r2SCAN+U gives TiLuO₃ perovskite a highest lattice vibrational frequency of 689 cm-1, a highest long-wavelength LO phonon frequency ωLO of 689 cm-1, a mean phonon frequency of 335 cm-1, a Debye characteristic temperature from the first moment of the phonon spectrum of 642 K, a widest phononic band gap of 43 cm-1 and a ZPE of 62.3 meV/atom.
r2SCAN gives Gd2OS2 [P21/c] a highest lattice vibrational frequency of 501 cm-1, a mean phonon frequency of 217 cm-1, a Debye characteristic temperature from the first moment of the phonon spectrum of 417 K, a widest phononic band gap of 58 cm-1, a ZPE of 40.4 meV/atom and a cv at 298 K of 0.283 kJ/(kg K).
r2SCAN+rVV10 gives AgFe2GaTe4 [I-42m] a highest lattice vibrational frequency of 222 cm-1, a highest long-wavelength LO phonon frequency ωLO of 222 cm-1, a mean phonon frequency of 127 cm-1, a Debye characteristic temperature from the first moment of the phonon spectrum of 245 K, a widest phononic band gap of 41 cm-1 and a ZPE of 23.7 meV/atom.
r2SCAN gives AuYBa₂O₆ [Fm-3m] a highest lattice vibrational frequency of 751 cm-1, a mean phonon frequency of 293 cm-1, a Debye characteristic temperature from the first moment of the phonon spectrum of 562 K, a widest phononic band gap of 221 cm-1, a ZPE of 54.5 meV/atom and a cv at 298 K of 0.312 kJ/(kg K).
r2SCAN predicts that orthorhombic CaHfO3 [Pnma] has a highest lattice vibrational frequency of 794 cm-1, a mean phonon frequency of 323 cm-1, a Debye characteristic temperature from the first moment of the phonon spectrum of 619 K, a widest phononic band gap of 116 cm-1, a ZPE of 60.0 meV/atom and a cv at 298 K of 0.374 kJ/(kg K).
r2SCAN predicts that CuLaBaS₃ [Pnma] has a highest lattice vibrational frequency of 297 cm-1, a highest long-wavelength LO phonon frequency ωLO of 294 cm-1, a mean phonon frequency of 160 cm-1, a Debye characteristic temperature from the first moment of the phonon spectrum of 307 K, a widest phononic band gap of 26 cm-1 and a ZPE of 29.8 meV/atom.
r2SCAN+U predicts that double perovskite CoCa₂TeO₆ has a highest lattice vibrational frequency of 730 cm-1, a highest long-wavelength LO phonon frequency ωLO of 718 cm-1, a mean phonon frequency of 347 cm-1, a Debye characteristic temperature from the first moment of the phonon spectrum of 666 K, a widest phononic band gap of 45 cm-1 and a ZPE of 64.6 meV/atom.
r2SCAN predicts that LaAgOS [P4/nmm] has a highest lattice vibrational frequency of 539 cm-1, a highest long-wavelength LO phonon frequency ωLO of 539 cm-1, a mean phonon frequency of 193 cm-1, a Debye characteristic temperature from the first moment of the phonon spectrum of 371 K, a widest phononic band gap of 13 cm-1 and a ZPE of 36.0 meV/atom.
r2SCAN+rVV10 predicts that AgSbS₂ [Pnma] has a highest lattice vibrational frequency of 347 cm-1 and a highest long-wavelength LO phonon frequency ωLO of 347 cm-1.
r2SCAN gives NbVP [Pnma] a highest lattice vibrational frequency of 448 cm-1, a mean phonon frequency of 260 cm-1, a Debye characteristic temperature from the first moment of the phonon spectrum of 498 K, a widest phononic band gap of 13 cm-1, a ZPE of 48.3 meV/atom and a cv at 298 K of 0.371 kJ/(kg K).
r2SCAN+U predicts that VAlIn₂O₆ [R3] has a highest lattice vibrational frequency of 693 cm-1, a highest long-wavelength LO phonon frequency ωLO of 682 cm-1, a mean phonon frequency of 374 cm-1, a Debye characteristic temperature from the first moment of the phonon spectrum of 717 K, a widest phononic band gap of 20 cm-1 and a ZPE of 69.5 meV/atom.
r2SCAN predicts that ZrBiBa₂O₆ [P-1] (remark: has imaginary modes; may be too low, without LO-TO splitting) has a highest lattice vibrational frequency of 712 cm-1.
r2SCAN gives orthorhombic CaGe₂O₅ a highest lattice vibrational frequency of 794 cm-1, a mean phonon frequency of 410 cm-1, a Debye characteristic temperature from the first moment of the phonon spectrum of 786 K, a widest phononic band gap of 0 cm-1, a ZPE of 76.2 meV/atom and a cv at 298 K of 0.539 kJ/(kg K).
r2SCAN predicts that rock-salt AgCl [Fm-3m] has a highest lattice vibrational frequency of 196 cm-1, a highest long-wavelength LO phonon frequency ωLO of 179 cm-1, a mean phonon frequency of 99 cm-1, a Debye characteristic temperature from the first moment of the phonon spectrum of 189 K, a widest phononic band gap of 0 cm-1 and a ZPE of 18.3 meV/atom. When it is measured, the zone-centre LO phonon is 24 meV, or 194 cm⁻¹ and the Debye temperature is 180 K (calorimetric, fit at T near theta/2).
r2SCAN gives high-temperature WLa₂O₆ a highest lattice vibrational frequency of 915 cm-1, a highest long-wavelength LO phonon frequency ωLO of 913 cm-1, a mean phonon frequency of 327 cm-1, a Debye characteristic temperature from the first moment of the phonon spectrum of 628 K, a widest phononic band gap of 65 cm-1 and a ZPE of 60.9 meV/atom.
r2SCAN predicts that Zr₄Sr₄O₁₁ [Pm] (remark: may be too low, without LO-TO splitting) has a highest lattice vibrational frequency of 779 cm-1.
r2SCAN predicts that Zn₂SrF₆ [P-31m] has a highest lattice vibrational frequency of 465 cm-1, a highest long-wavelength LO phonon frequency ωLO of 465 cm-1, a mean phonon frequency of 237 cm-1, a Debye characteristic temperature from the first moment of the phonon spectrum of 454 K, a widest phononic band gap of 0 cm-1 and a ZPE of 44.1 meV/atom.
r2SCAN gives monazite-type YPO₄ a highest lattice vibrational frequency of 1187 cm-1, a highest long-wavelength LO phonon frequency ωLO of 1187 cm-1, a mean phonon frequency of 482 cm-1, a Debye characteristic temperature from the first moment of the phonon spectrum of 925 K, a widest phononic band gap of 303 cm-1 and a ZPE of 89.7 meV/atom.
r2SCAN predicts that DyWO4Cl [C2/m] has a highest lattice vibrational frequency of 1013 cm-1, a highest long-wavelength LO phonon frequency ωLO of 1008 cm-1, a mean phonon frequency of 330 cm-1, a Debye characteristic temperature from the first moment of the phonon spectrum of 634 K, a widest phononic band gap of 378 cm-1 and a ZPE of 61.4 meV/atom.
r2SCAN+U predicts that MnCs₂O₄ [Pnma] has a highest lattice vibrational frequency of 937 cm-1, a highest long-wavelength LO phonon frequency ωLO of 937 cm-1, a mean phonon frequency of 294 cm-1, a Debye characteristic temperature from the first moment of the phonon spectrum of 565 K, a widest phononic band gap of 441 cm-1 and a ZPE of 54.7 meV/atom.
r2SCAN gives Ca₂Ge₃O₈ [C2/m] a highest lattice vibrational frequency of 748 cm-1, a highest long-wavelength LO phonon frequency ωLO of 748 cm-1, a mean phonon frequency of 398 cm-1, a Debye characteristic temperature from the first moment of the phonon spectrum of 763 K, a widest phononic band gap of 0 cm-1 and a ZPE of 73.9 meV/atom.
r2SCAN+U gives MoHf₂Ba₃O₉ [C2/m] a highest lattice vibrational frequency of 809 cm-1, a mean phonon frequency of 290 cm-1, a Debye characteristic temperature from the first moment of the phonon spectrum of 557 K, a widest phononic band gap of 58 cm-1, a ZPE of 54.0 meV/atom and a cv at 298 K of 0.306 kJ/(kg K).
r2SCAN+rVV10 predicts that ordered Mg₀.₅Cd₀.₅Te [Cm] has a highest lattice vibrational frequency of 279 cm-1, a highest long-wavelength LO phonon frequency ωLO of 279 cm-1, a mean phonon frequency of 131 cm-1, a Debye characteristic temperature from the first moment of the phonon spectrum of 251 K, a widest phononic band gap of 80 cm-1 and a ZPE of 24.3 meV/atom.
r2SCAN predicts that V₄SnO₁₂ [C2] has a highest lattice vibrational frequency of 1079 cm-1, a highest long-wavelength LO phonon frequency ωLO of 1075 cm-1, a mean phonon frequency of 414 cm-1, a Debye characteristic temperature from the first moment of the phonon spectrum of 794 K, a widest phononic band gap of 94 cm-1 and a ZPE of 76.9 meV/atom.
r2SCAN+rVV10 predicts that ordered CdTe₀.₅S₀.₅ [R3m] has a highest lattice vibrational frequency of 288 cm-1, a highest long-wavelength LO phonon frequency ωLO of 288 cm-1, a mean phonon frequency of 133 cm-1, a Debye characteristic temperature from the first moment of the phonon spectrum of 255 K, a widest phononic band gap of 38 cm-1 and a ZPE of 24.7 meV/atom.
r2SCAN predicts that NbCu₃SeS₃ [R3m] has a highest lattice vibrational frequency of 437 cm-1, a highest long-wavelength LO phonon frequency ωLO of 437 cm-1, a mean phonon frequency of 199 cm-1, a Debye characteristic temperature from the first moment of the phonon spectrum of 382 K, a widest phononic band gap of 101 cm-1 and a ZPE of 37.0 meV/atom.
r2SCAN+rVV10 gives Sb2Se2S [R-3m] (remark: may be too low, without LO-TO splitting) a highest lattice vibrational frequency of 252 cm-1.
r2SCAN+U gives VGaMgO₄ [P4₁22] a highest lattice vibrational frequency of 743 cm-1, a highest long-wavelength LO phonon frequency ωLO of 741 cm-1, a mean phonon frequency of 403 cm-1, a Debye characteristic temperature from the first moment of the phonon spectrum of 774 K, a widest phononic band gap of 11 cm-1 and a ZPE of 75.0 meV/atom.
r2SCAN+rVV10 predicts that Ba₂H₂Se [P-3m1] has a highest lattice vibrational frequency of 913 cm-1, a highest long-wavelength LO phonon frequency ωLO of 913 cm-1, a mean phonon frequency of 329 cm-1, a Debye characteristic temperature from the first moment of the phonon spectrum of 631 K, a widest phononic band gap of 368 cm-1 and a ZPE of 61.2 meV/atom.
r2SCAN+rVV10 gives VRbCsS₃ [C2/m] a highest lattice vibrational frequency of 517 cm-1, a highest long-wavelength LO phonon frequency ωLO of 517 cm-1, a mean phonon frequency of 180 cm-1, a Debye characteristic temperature from the first moment of the phonon spectrum of 346 K, a widest phononic band gap of 99 cm-1 and a ZPE of 33.5 meV/atom.
r2SCAN+U gives MnSb₂O₄ [P4₂/mbc] a highest lattice vibrational frequency of 722 cm-1, a mean phonon frequency of 302 cm-1, a Debye characteristic temperature from the first moment of the phonon spectrum of 580 K, a widest phononic band gap of 36 cm-1, a ZPE of 56.2 meV/atom and a cv at 298 K of 0.390 kJ/(kg K).
r2SCAN+rVV10 predicts that ordered In₀.₅Al₀.₅As [R3m] has a highest lattice vibrational frequency of 378 cm-1, a highest long-wavelength LO phonon frequency ωLO of 378 cm-1, a mean phonon frequency of 191 cm-1, a Debye characteristic temperature from the first moment of the phonon spectrum of 367 K, a widest phononic band gap of 57 cm-1 and a ZPE of 35.5 meV/atom.